First-principles data

the Ca-Rh-In-Sn compound Ca2Rh2InSn3 (Cm) was studied in DFT (r2SCAN), where its lightness in the CIE L*a*b* color space equals 73, its colour parameter a* equals -2, its CIE 1976 b* coordinate equals 3 and its C*_ab equals 3.
La4IrPtI2 (lanthanum iridium platinum iodide) (P2/m) was studied in r2SCAN+rVV10, where its lightness in the CIE L*a*b* color space equals 60, its colour parameter a* equals 9, its CIE 1976 b* coordinate equals 4 and its C*_ab equals 10.
the Sr-La-Au compound SrLa2Au2 (P4/mbm) was studied in DFT (r2SCAN), where its lightness in the CIE L*a*b* color space equals 82, its colour parameter a* equals -1, its CIE 1976 b* coordinate equals 8 and its C*_ab equals 8.
the Ca-Ni-Al compound Ca2Ni3Al9 (Cmcm) was studied in DFT (r2SCAN), where its lightness in the CIE L*a*b* color space equals 82, its colour parameter a* equals -1, its CIE 1976 b* coordinate equals 0.00 and its C*_ab equals 1.
Sr2Pd3CuSi4 (P-4m2) was studied in DFT (r2SCAN), where its lightness in the CIE L*a*b* color space equals 84, its colour parameter a* equals -1, its CIE 1976 b* coordinate equals 15 and its C*_ab equals 15.
Within DFT (r2SCAN), the Ti-Nb-V compound TiNb6V (Cmmm) is found to have a lightness in the CIE L*a*b* color space of 79, a colour parameter a* of 1, a CIE 1976 b* coordinate of 2 and a C*_ab of 2.
the Mg-Pd-Al compound Mg5Pd4Al4 (I4/m) was studied in DFT (r2SCAN), where its lightness in the CIE L*a*b* color space equals 86, its colour parameter a* equals 2, its CIE 1976 b* coordinate equals -3 and its C*_ab equals 3.
Mg4Ag5Au (C2/m) was studied in DFT (r2SCAN), where its lightness in the CIE L*a*b* color space equals 89, its colour parameter a* equals 0.00, its CIE 1976 b* coordinate equals -3 and its C*_ab equals 3.